Calculated properties

orthorhombic C4H10N2O4 (Pccn), +2% biaxial strain in the (010) plane by HISS → conduction-band effective mass 2.61 m₀
trigonal TiAgAl3 (P3m1), at 15 GPa by WC → average DOS within approximately ±0.2 eV of the Fermi level 0.577 states/eV per atom
tetragonal AuCu3 (I4/mmm), +1.5% uniaxial strain along [001] by r2SCAN → average DOS within approximately ±0.2 eV of the Fermi level 0.271 states/eV per atom, average Fermi velocity 10.92 10⁵ m/s, strain energy 0.798 meV atom⁻¹, stress along the uniaxial loading direction (positive for tension) 1.292 GPa
tetragonal CePtSi (I4_1md) by OFR2 → average DOS within approximately ±0.2 eV of the Fermi level 1.660 states/eV per atom
Cd3SbI3 (Pm-3m) by SCAN → formation energy from the elements -0.42 eV/atom
tetragonal CuAl3In2Se8 (P-4) by GW (G0W0 from HSE06) (remark: doubtful: the result may have an error that comes from the set-up or the analysis) → E_onset (α = 10 μm⁻¹) 3.199 eV
rhombohedral CsBiS2 (R3m) by LDA → lowest optical phonon frequency at Γ (imaginary shown as negative) 49.14 cm-1
V9MoW (Cm), at 3 GPa by SG4 → mean atomic volume 13.3 Å3/atom